Simulation summary

argutite (germanium dioxide), N-on-O substitution next to a N-on-O substitution, lowest formation energy configuration for each q; HSE06 (remark: the supercell may bias an open shell's anisotropy; not checked against measurements); linear strain dependence of the formation energy under in-plane biaxial tension on (001), defect charge -1, Fermi level pinned at the valence band edge: -94 meV/%; minimum ∂E_form/∂ε over orientations, uniaxial tension along [100] with lateral relaxation, charge state -1, Fermi level at E_v: -30 meV/%; max ∂E_form/∂ε for [100] uniaxial stress, tension positive, maximum taken over orientations, charge state q = -1, ε_F = VBM: -22 meV/%
diamond cubic silicon (Fd-3m, cubic), substitutional Se dopant next to a substitutional Zn dopant, net magnetization 1 μB (q = +1), 0 μB (q = 0); HISS; offset ΔQ of the potential energy curve minima for charge states +1 and 0: 1.40 amu^½ Å; maximum ionic displacement between the +1 and 0 charge states: 0.09 Å
dissociation of adsorbed Al(CH3CH(CH2)CH3)Cl into adsorbed Al(CH3CH(CH2)CH3) and adsorbed Cl on the Al-terminated NiAl(100) surface; harmonic transition-state theory on rev-vdW-DF2 (remark: this method missed its lab check on barriers); log10 of the rate constant of the forward reaction in s⁻¹ at 200 °C: 11.5; log10 of the rate constant of the forward reaction in s⁻¹ at 300 °C: 11.7; log10 of the rate constant of the forward reaction in s⁻¹ at 400 °C: 11.9; log10 of the reverse reaction rate per site in s⁻¹ at unit coverages and 300 °C: 7.1
OH-covered a-SiO2 with 4.1 OH sites per nm², reaction O-H* + O-Ge(OH)3* → (O)2Ge(OH)2* + H2O (condensation; following O-H* + GeCl4 → O-GeCl3* + HCl and then O-GeCl3* + H2O → O-GeCl2(OH)* + HCl and then O-GeCl2(OH)* + H2O → O-GeCl(OH)2* + HCl and then O-GeCl(OH)2* + H2O → O-Ge(OH)3* + HCl; the grafted Ge is bonded to one O of the surface), simulation box cross-sectional area: 1.45 nm2; transition-state theory on RPBE//r2SCAN+rVV10 (remark: not checked against measurements; one patch of a glass that a learned potential made); log10 of the first-order rate constant for barrier crossing in 1/s at 100 °C: 6.3; log10 of the first-order rate constant for barrier crossing in 1/s at 200 °C: 7.4; log10 of the first-order rate constant for barrier crossing in 1/s at 300 °C: 8.2; log10 of the first-order rate constant for barrier crossing in 1/s at 400 °C: 8.7
tetragonal ordered Ga0.5Al0.5Sb (P-4m2, tetragonal), Ta at an interstitial site, ordered alloy; r2SCAN+rVV10 with HSE06 band edges (remark: a lower state may be missing); ZPL position for electron capture by a center of charge +2: 0.61 eV; E_rel (e⁻ capture at q = +2): 0.10 eV; average vibrational quantum for electron capture by a centre of charge +2: 21 meV; lower bound on the Huang–Rhys factor S for electron capture in charge state +2: 4.7; classical ΔE_b for nonradiative electron capture at charge +2: 0.64 eV; photoluminescence linewidth at 300 K for recombination of a conduction-band electron with the defect in charge state +2: 0.18 eV
cubic molybdenum (Im-3m, cubic), random substitution of molybdenum by iodine, mean over directions with stationary atoms, 6.0 defects for every 100 sites of the host lattice; LDA + Kubo-Greenwood on PBEsol geometries; residual (zero-temperature) resistivity: 47.4 micro-ohm cm; specific residual resistivity of the defects ρ_0/c: 7.9 μΩ cm per % of sites
cubic cobalt (Fm-3m, cubic), adsorbed O* on the (111) facet, unreconstructed stepped (332) surface, 11.3 Å wide terraces, close-packed B steps with triangular microfacets, O adsorbed in hcp hollows at the terrace center every 7.3 Å parallel to the step, each bound to 3 terrace Co; r2SCAN+rVV10 on rescaled PBEsol geometries; local magnetic moment on O: 0.2 μB
reactant complex of the gas-phase abstraction ScCp2Cl + CH3 → ScCp2 + CH3Cl, spin doublet; ωB97X-D3(BJ); ΔS(298 K, 1 bar) relative to separated reactants: -128.3 J/(mol K); Sc–C distance for the extra bond between the two reactants: 2.83 Å; order of the additional scandium-carbon bond between the two reacting species from Mayer analysis: 0.30; q_Hirshfeld (first reactant fragment): -0.13 e; net spin population on the first reactant fragment: 0.15
reaction Hf(N(CH3)2)4* + H* → Hf(N(CH3)2)3* + HN(CH3)2* on Hf/N-terminated HfN(100); rev-vdW-DF2 (remark: this method missed its lab check; the saddle is only one stage's, and another may be higher; a lower minimum lies just before the saddle; DFT didn't follow the whole path); barrier height from the separately adsorbed reactants: 1.60 eV
cubic palladium (Fm-3m, cubic), vacancy-trapped phosphorus, P neighboring 8 Pd, incl. vacancy formation, μ_P from P2(g); PBEsol on rescaled r2SCAN geometries (remark: not checked against measurements; run without spin, though r2SCAN would give the crystal moments); E_sol (no ZPE): -2.30 eV; energy of solution corrected for zero-point vibrations using r2SCAN frequencies: -2.29 eV
hexagonal niobium disilicide (P6222, hexagonal), Ca diffusing by the vacancy mechanism, substitutional on the Si site, paired with V_Si; r2SCAN; Bader charge on Ca in the most stable configuration: 1.12 e; magnetic moment of Ca in the lowest-energy state: 0 μB; relaxation volume Ω_rel of the lowest-energy state: 9.1 Å3; nearest calcium-niobium separation in the lowest-energy state: 2.62 Å; nearest calcium-silicon separation in the lowest-energy state: 2.75 Å
SnF4 (001), reaction SnBr* + F* + HBr(g) → SnBr2* + HF(g) at a top Sn atom (originally bonded to 6 F), periodic surface cell, 1.65 nm² in area; r2SCAN+rVV10 (remark: not checked against measurements; a state may be metastable); energy change on ligand uptake: 0.62 eV
cubic tantalum carbide (Fm-3m, cubic), Fe-on-Ta substitution; PBEsol on r2SCAN geometries (remark: not checked against measurements); dissolution energy of Fe with elemental bulk Fe and Ta as reference states: 3.15 eV
OH-terminated anatase TiO2(001) with 4.7 terminal OH groups per nm², reaction O-TiF3* + H2O → O-TiF2(OH)* + HF (co-reactant's ligand exchange; following O-H* + TiF4 → O-TiF3* + HF; the grafted Ti is bonded to one O and one OH of the surface), slab model with a 1.28 nm² lateral cell; transition-state theory on rev-vdW-DF2//r2SCAN+rVV10 (remark: r2SCAN+rVV10 missed its lab check on barriers; the products lie above the transition state); log10(rate/s⁻¹) per free site from the gas at 1 Torr, 100 °C: -0.9; log10(rate/s⁻¹) per free site from the gas at 1 Torr, 200 °C: -0.4; log10(rate/s⁻¹) per free site from the gas at 1 Torr, 300 °C: -0.1; log10(rate/s⁻¹) per free site from the gas at 1 Torr, 400 °C: 0.2; base-10 logarithm of the rate constant (s⁻¹) at 100 °C, with the adsorbed state as the initial state: 3.1; base-10 logarithm of the rate constant (s⁻¹) at 200 °C, with the adsorbed state as the initial state: 5.0
non-crystalline In–Ga–Zn oxide with [In]:[Ga]:[Zn] = 1:1:2, O atom (neighbours Zn at 2.04 Å (which has 5 O), Zn at 2.06 Å (4 O), In at 2.08 Å (4 O), In at 2.33 Å (6 O); 2.31 Å from the defect) at an O vacancy with one H 4.3 Å away (charge 0; as H on metal; the missing O was bonded to 2 In and 2 Zn; the metals nearest to the vacant site are Zn at 1.9 Å, In at 2.1 Å, Zn at 2.2 Å, Zn at 2.6 Å and Zn at 3.2 Å); LAK on r2SCAN geometries (remark: a learned potential made the glass; it may ionize in a larger cell; this form is never the stable one in HSE06); site-projected s spin magnetisation (PAW sphere): 0.005 electrons; α minus β p-electron population in the atom's PAW sphere: 0.054 electrons
interstitial H near the interface of amorphous La2O3 on amorphous SiO2, 3.0 Å into the amorphous La2O3 from interface 2, bonded to 1 La + 1 O at charge +1, bonded to 3 La at charge -1; HISS (remark: one site in one model; shallow levels aren't counted; its depth differs with its charge); equilibrium charge state for E_F = E_VBM of a-La2O3: 1 e; q at E_F = E_CBM of amorphous La2O3: -1 e
Hf2Si2O5N2 in the amorphous state, one H2O molecule, at the minimum-energy site of one simulation cell, centre 2.17 Å from the closest atom of the guest-free glass, closest contact H···O = 1.76 Å; rev-vdW-DF2 on r2SCAN+rVV10 geometries (remark: not checked against measurements; a learned potential made the glass; for the intact gas, which may also react with the glass); binding energy of the dissolved species in the host (free gas as zero, negative if bound): -0.77 eV
Si-Si oxidation in the SiHF2-SiH3 silicon cluster model by H2SO5(aq), stepwise oxidation by 1 molar preassociated etchant with 3 added explicit waters; ωB97M-V/C-PCM//B3LYP-D4 (remark: this method missed its lab check); ΔG_RC relative to isolated reactants (T = 25 °C): 31.2 kJ mol⁻¹; G(adduct intermediate) − G(separated reactants) at 25 °C: 68.3 kJ mol⁻¹; G_rel of TS2 (Si–O formation + Si–Si scission + O–O scission + H transfer, 25 °C, zero at isolated reactants): 89.1 kJ mol⁻¹; ΔG of the product complex vs. separated reactants (25 °C): -526.9 kJ mol⁻¹
Al- and V-codoped o-ZrO2 (Pca2₁), Al at 3.12% and V at 3.12% of the cation sublattice, no applied stress, random alloy modelled by one Zr30AlVO64 SQS, single-domain, axis convention: 1 the longest axis, 3 parallel to P on the fluorite-referenced branch; PBEsol (remark: not checked against measurements); elastic modulus C44: 70 GPa; elastic modulus C55: 68 GPa; elastic modulus C66: 100 GPa
bare wurtzite ZnO(10-10), ordered monolayer of the carboxylic acid C7H6O2 (R-COOH → RCOO* + H*, R = phenyl, H* on a surface anion), 2.39 molecules per nm², 2 per cell; r2SCAN+rVV10 on rev-vdW-DF2 geometries (remark: this kind of calculation missed its lab check; such changes were mostly too negative); vacuum level shift ΔE_vac on coating, excluding band bending: -0.77 eV
amorphous InGaZnO4 with an amorphous Al2O3 overlayer, O vacancy with added N (charge -1; 1.8 Å into the amorphous Al2O3 from the interface; nearest its centre are N at 0.0 Å, Al at 1.8 Å and Al at 1.8 Å) in a stack; PBEsol on HSE06 geometries (remark: atoms' shifts narrowly missed their lab check; one small model of the interface); initial-state contribution to the defect-induced Al 2p binding-energy shift ΔE_B, averaged over 2 atoms 1.8 Å from the defect center (algebraically lower of 2 distinct shifts at that distance): -0.98 eV; defect-induced chemical shift of the aluminum 2p binding energy (initial state, one atom, higher-valued of 2 environments at 1.8 Å from the defect centre): -0.85 eV; defect-induced initial-state Al 2p core-level shift for one atom 2.4 Å from the defect center: -0.28 eV; defect-induced initial-state O 1s core-level shift for one atom 2.5 Å from the defect center: -1.05 eV; defect-induced initial-state O 1s core-level shift for one atom 2.8 Å from the defect center: -0.49 eV; defect-induced O 1s core-level binding energy shift (initial-state approximation, single atom at 2.9 Å from the defect centre, lower-valued of 2 groups there): -0.60 eV
H2O2(ads) → OOH(ads) + H(ads) on Ir(111) at a Cl precoverage of 7.8 nm⁻², slab area 1.03 × 10⁻¹⁴ cm² per cell; rev-vdW-DF2 (remark: this method missed its lab check on clean surfaces' barriers; the layer rearranges into a higher form than its reference, and a lower one may exist; the search may have missed a lower arrangement of the layer; a reactant or product has no intact minimum); E_TS − E_IS, with the adsorbed reactant as initial state: 0.98 eV; TS energy vs. gas-phase reactant: 0.38 eV; E_TS(covered) − E_TS(clean), both relative to the gas phase: 0.48 eV
monoclinic hafnium oxide, Al-on-Hf substitution next to an Al-on-Hf substitution, spin-polarized, total moment 1 μB at charge state -1 and 0 μB at charge state -2, not the lowest-energy structure but a metastable one at charge state -2; DD-r2SCAN (remark: one charge is never the lowest (negative U)); offset ΔQ of the potential energy curve minima for charge states -1 and -2: 4.51 amu^½ Å; maximum ionic displacement between the -1 and -2 charge states: 0.65 Å
α-alumina (R-3c, rhombohedral), C-on-O substitution next to a Ca-on-Al substitution, charge -1, spin 1, about C1 symmetry, nucleus: Al with 5 O at 1.85 to 1.98 Å and 1 C at 2.08 Å, 2.08 Å from the atom with the most spin; HSE06 (remark: the isotropic part lacks core polarization); ²⁷Al principal hyperfine constant A_ii (smallest in magnitude): 30.4 MHz; intermediate-magnitude principal value of the ²⁷Al hyperfine tensor: 30.8 MHz; largest-magnitude principal value of the ²⁷Al hyperfine tensor: 48.9 MHz
dissociation of [Pb(C5H7O2)(H2O)3]⁺ into [Pb(C5H7O2)(OH)], 2 H2O and H⁺ in aqueous solution, ligand, in any protonation state: acetylacetonate; ωB97M-V/SMD//B3LYP-D4 with no outer waters and a literature proton hydration energy (remark: this method missed its lab check; the method's mean absolute error on like measurements is 4.1 log units); pKa (25 °C): 5.8; Δ_rG⦵(25 °C): 33.4 kJ mol⁻¹
(110)Si/SiO2 structure, Si atom (bonded to 2 H at 1.48 to 1.50 Å and 2 Si at 2.33 to 2.34 Å; bonded to the added H; 0.1 Å into the Si from the interface) at interstitial H (charge -1; 1.3 Å into the amorphous SiO2 from the interface) in a stack; HSE06 ΔSCF (remark: atoms' shifts narrowly missed their lab check; one small model of the interface; the frozen core made Si's shifts 12% too large in test molecules); Si 2p XPS chemical shift from the mean binding energy inside the defect-free silicon: -0.47 eV
reaction Pt(CH3)3(Cp)* → Pt(CH3)2(Cp)* + CH3* on Si-terminated PtSi(011) (axes b < a < c) precovered with 5.7 I per nm², slab area 1.58 × 10⁻¹⁴ cm² per cell; optB88-vdW//rev-vdW-DF2 (remark: the same calculation in rev-vdW-DF2 missed its lab check on clean surfaces' barriers; the surface itself rearranges; it binds differently on the clean surface); E_TS(covered) − E_TS(clean), both relative to the gas phase: 1.09 eV
gas-phase dissociative electron attachment e⁻ + Ga(SiMe3)Cl2 → Ga(SiMe3)Cl + Cl⁻; CCSD(T)//ωB97X-D3(BJ) (remark: not checked against measurements); thermochemical threshold at 0 K: 0.83 eV
ordered Hf0.5Zr0.5O2 (Pc, monoclinic), S-on-O substitution, O site, 1 Hf + 2 Zr neighbours at a mean 2.11 Å, net moment 0 μB at charge 0 and 1 μB at charge -1, metastable form at charge 0; HSE06; offset ΔQ of the potential energy curve minima for charge states 0 and -1: 1.91 amu^½ Å; maximum ionic displacement between the 0 and -1 charge states: 0.18 Å
reaction WO2Cl2(g) + 3/8 (CH3)2NNH2(g) → W(s) + 3/4 CO2(g) + 3/8 N2(g) + 2 HCl(g) + 1/2 H2O(g); r2SCAN+rVV10//rev-vdW-DF2 (remark: this method missed its lab check, putting depositions too far uphill); electronic energy of reaction: 1.64 eV; reaction free energy at 200 °C with each gas at 1 bar: 0.04 eV; reaction free energy at 300 °C with each gas at 1 bar: -0.25 eV; reaction free energy at 400 °C with each gas at 1 bar: -0.54 eV
[Zr(C6H6O7)(H2O)5]2+ = [Zr(C6H5O7)(H2O)5]+ + H+ (aqueous), ligand, in any protonation state: citrate; ωB97M-V/SMD//B3LYP-D4 with no outer waters and a literature proton hydration energy (remark: this method missed its lab check; the method's mean absolute error on like measurements is 4.1 log units); pKa (25 °C): -4.5; Δ_rG⦵(25 °C): -25.8 kJ mol⁻¹
clean CoO(100) surface, reaction Co* + SiF4(g) → [1 Si in Co's place, with 2 F adsorbed]* + CoF2(g) at a top Co atom (originally bonded to 5 O), periodic surface cell, 1.42 nm² in area; HSE06-D3(BJ)//r2SCAN+rVV10 (remark: not checked against measurements); reaction energy of the conversion: 2.48 eV